We ran r²SCAN on the (110) surface of RhNiAl2 in Fm-3m (4.1 Å film) and found that its surface energy is 1.84 J/m².